Computed values

[r²SCAN] Y-Fe-Al compound YFeAl4 (#51): Fermi-level density of states = 0.37 per eV per atom
[r²SCAN] rubidium aluminum titanium oxide (RbAlTiO4) (#33): Al–O nearest-neighbor distance = 1.75 Å, Ti–O nearest-neighbor distance = 1.78 Å, Rb–O nearest-neighbor distance = 2.91 Å
[r²SCAN] palladium gallium arsenide (Pd3GaAs) (#26): plasma energy ħω_p = 4.06 eV, vF,rms = 5.48 ×10⁵ m/s, λ × ρ0 = 17.3 ×10⁻¹⁶ Ω m², lowest free-carrier plasma energy = 3.08 eV, maximum plasma frequency = 4.73 eV, ρ0λ along the best axis = 13.3 ×10⁻¹⁶ Ω m²
[r²SCAN+rVV10 shifted to the HSE06 gap] dysprosium iodide (#12): n(0) = 2.09, optical permittivity ε_opt = 4.37, 589 nm refractive index = 2.18, double refraction at long wavelengths = 0.034, birefringence (λ = 589 nm) = 0.047, Vd = 16
[r²SCAN] magnesium indium aluminum sulfide (MgInAlS4) (#74): elastic stiffness constant C11 = 140 GPa, elastic stiffness constant C12 = 40.2 GPa, elastic stiffness constant C13 = 64.0 GPa, elastic stiffness constant C22 = 148 GPa, elastic stiffness constant C23 = 66.3 GPa, elastic stiffness constant C33 = 121 GPa
[r²SCAN+rVV10] ThReI (R-3m): first-neighbor distance r(Re–Re) = 2.51 Å, Th–Re nearest-neighbor distance = 3.00 Å, Th–I nearest-neighbor distance = 3.33 Å
[r²SCAN] LuScO2 (R-3m): Sc–O nearest-neighbor distance = 2.02 Å, Lu–O nearest-neighbor distance = 2.25 Å
[r²SCAN] praseodymium platinum boride (PrPt4B) (#191): ρλ figure of merit along the worst transport axis = 38.3 ×10⁻¹⁶ Ω m²
[r²SCAN+rVV10] AgIO2F2 (#63): m*_DOS (electrons) = 4.2 m_e, NC (300 K) = 2.2e+20 cm⁻³, energy separation to the next conduction band = 0.00 eV, hole effective mass mp* = 2.9 m_e, effective hole mass for density of states calculations = 9.8 m_e, effective valence band density of states (300 K) = 7.7e+20 cm⁻³
[r²SCAN] Zr-Au-Ga compound Zr2AuGa3 (#8): elastic stiffness constant C46 = -0.7 GPa
[r²SCAN] Pd8B2As (#12): lightness in the CIE L*a*b* color space = 76, CIE 1976 a* coordinate = 1, CIELAB b* (+ yellow, − blue) = 1, C* value in CIELAB color space = 1
[HSE06] thallium holmium cobalt chloride (TlHoCoCl6) (#149) (remark: 4f levels left out): theoretical E_gap = 3.84 eV
[r²SCAN+rVV10] SrAu2Bi (Fm-3m): Fermi-level density of states = 0.51 per eV per atom
[r²SCAN+U] CoV(PO4)2 (P21/m): shear modulus of elasticity = 49.4 GPa, Young's modulus of elasticity = 117 GPa, Poisson's ratio (μ) = 0.19, density ρ = 3.62 g/cm3, bulk modulus (K) = 58.9 GPa, universal anisotropy index A^U = 0.55
[r²SCAN] La-Pt-Au compound La4Pt2Au5 (#10): ρλ figure of merit along the worst transport axis = 21.9 ×10⁻¹⁶ Ω m²
[r²SCAN] ScZrBi (I4/mmm): first-neighbor distance r(Zr–Zr) = 3.00 Å, Sc–Bi nearest-neighbor distance = 3.01 Å
[r²SCAN+rVV10] Y4AuTeSe2 (#10): bulk elastic modulus = 72 GPa
[r²SCAN] Ba2RuIr3O12 (Cm): Fermi-level density of states = 0.25 per eV per atom
[r²SCAN] Cu-Au-Ga compound Cu2AuGa (#119): Im ε_inter at ħω = 0.5 eV = 47, Im ε_inter at ħω = 0.75 eV = 37, Im ε_inter at ħω = 1 eV = 27, Im ε_inter at ħω = 1.25 eV = 23, Im ε_inter at ħω = 1.5 eV = 14, Im ε_inter at ħω = 2 eV = 8.8
[r²SCAN shifted to the HSE06 gap with spin–orbit coupling] C3H7Br2NO2Pb (#14): refractive index at 589 nm normal to the ab plane = 1.97, real part of the refractive index for E ∥ b at 589 nm = 2.01, refractive index na at 589 nm = 2.32
[r²SCAN+rVV10] diindium pentatelluride (#87): in-plane (ab) hole effective mass = 0.34 m_e, hole effective mass along the c axis = 2.9 m_e
[r²SCAN+rVV10] C3H7FeN2O2S (#2): largest sphere-integrated spin magnetisation = 0.87 Bohr magnetons
[r²SCAN] Ca-Ni-Zn compound Ca4NiZn3 (#25): unscreened Drude ħω_p = 4.09 eV, minimum unscreened ħω_p over polarizations = 2.93 eV, localized surface plasmon resonance quality factor −ε1/ε2 at 633 nm = 0.91, total solar absorptance of an opaque surface = 30 %, luminous transmittance of a 10 nm thick film = 41 %, interband ε2 averaged over 800–2500 nm = 30
[r²SCAN+rVV10] C10H18N2O2 (P-1): elastic stiffness constant C24 = -2.8 GPa, elastic stiffness constant C25 = -0.1 GPa, elastic stiffness constant C26 = 0.3 GPa, elastic stiffness constant C34 = -7.7 GPa, elastic stiffness constant C35 = -1.5 GPa, elastic stiffness constant C36 = 1.2 GPa
[r²SCAN] strontium copper phosphide (SrCu5P2) (#71): optical reflectivity R at 450 nm = 40 %, optical reflectivity R at 550 nm = 32 %, optical reflectivity R at 633 nm = 25 %, optical reflectivity R at 650 nm = 25 %
[r²SCAN+rVV10] gold indium zirconium telluride (AuInZrTe3) (#63): mean Bader charge on gold atoms = -0.48 e, mean Bader charge on indium atoms = 0.59 e, mean Bader charge on zirconium atoms = 1.75 e, mean Bader charge on tellurium atoms = -0.62 e
[r²SCAN] Na3Y3(BO3)4 (#186): m*_DOS (electrons) = 0.79 m_e, NC (300 K) = 1.8e+19 cm⁻³, energy separation to the next conduction band = 1.66 eV, hole effective mass mp* = 2.2 m_e, effective hole mass for density of states calculations = 2.2 m_e, effective valence band density of states (300 K) = 8.2e+19 cm⁻³
[r²SCAN] Sc-Mg-In-Sn compound ScMgInSn (#47): Sc 3d contribution to N(EF) in states per eV per Sc atom = 0.79, In 5s contribution to N(EF) in states per eV per In atom = 0.097, In 5p contribution to N(EF) in states per eV per In atom = 0.31, Sn 5s contribution to N(EF) in states per eV per Sn atom = 0.079, Sn 5p contribution to N(EF) in states per eV per Sn atom = 0.25
[r²SCAN] Mo-Ni-Cu compound MoNi5Cu2 (#139): Mo 4d contribution to N(EF) in states per eV per Mo atom = 1.50, Ni 3d contribution to N(EF) in states per eV per Ni atom = 0.82, Cu 3d contribution to N(EF) in states per eV per Cu atom = 0.29
[r²SCAN+rVV10] La4SbPTe2 (#10): D(EF) with spin-orbit interaction = 0.47 per eV per atom
[r²SCAN] manganese ruthenium carbide (Mn21Ru2C6) (#225): magnetization M = 0.00 μB per atom
[r²SCAN+rVV10] ReO2Br2 (I4/mmm): magnetization M = 0.00 μB per atom